formula  system  functional  N↑ − N↓ summed over all C atoms [electrons]  N↑ − N↓ summed over all N atoms [electrons]  N↑ − N↓ summed over all Si atoms [electrons]  N↑ − N↓ summed over all Ti atoms [electrons]
4H-SiC  Ti(Si)-N(C) associate, 4H polytype, C(h) and Si(k) sites, q = 0, S = 1/2, symmetry ~Cs  DD-PBE0 on HSE06 geometries  0.05  0.03  0.10  0.81